{"compound": "Nb12Ga6B5C", "space_group": "P-31m, trigonal", "method": "revTPSS", "density of states N(E) averaged over approximately EF ± 0.4 eV [states/eV per atom]": 0.323}
{"compound": "Y3Sb2Te", "system": "(10-10) film, about 11 Å thick ({211} on the underlying cubic axes), with Sc for the outermost Y", "method": "r2SCAN", "density of states N(E) averaged over approximately EF ± 0.2 eV [states/eV per atom]": 0.808}